Calculated properties

| Crystal | Symmetry | Theory | Result |
|---|---|---|---|
| Ba3Mg3Zn8 | Immm | r2SCAN meta-GGA | nearest-neighbour spacing d(Zn–Zn) 2.74 Å; minimum Mg–Zn interatomic distance 2.86 Å; minimum Ba–Zn interatomic distance 3.33 Å |
| Y5MgRh4 | P4/mmm | r2SCAN meta-GGA | minimum Y–Rh interatomic distance 2.92 Å; minimum Y–Mg interatomic distance 3.35 Å |